Simulation summary

formula  system  method  average C–N bond length over 3 bonds to the defect C [Å]  shortest P–N bond length at the defect [Å]
beta-trisilicon tetranitride  C-P pair (C_Si–P_Si), Cs geometry, charge q = +1  PBEsol at r²SCAN's lattice  1.397  1.557